| compound | system | functional | remark | activation barrier from the adsorbed reactant [eV] |
|---|---|---|---|---|
| CH$_2$C(O)CHC(CH$_2$)O(ads) → CH$_2$C(O)CHC(CH)O(ads) + H(ads) on the Ir(100) surface | - | rev-vdW-DF2 | this method missed its lab check | 0.61 |
| reaction Mo(CH2CHCH2)Cp(CO)2* → MoCp(CO)2* + CH2CHCH2* on Mo(110) precovered with 11.4 O per nm² | 1.75 nm² cell | r²SCAN+rVV10//rev-vdW-DF2 | the same calculation in rev-vdW-DF2 missed its lab check on clean surfaces' barriers; the layer rearranges into a higher form than its reference, and a lower one may exist; the layer has a lower arrangement that the search missed | 0.32 |